Simulation summary

PBE predicts that TiNbMo<sub>2</sub> (No. 10) has a calculated band gap E<sub>g</sub> of 0.00 eV.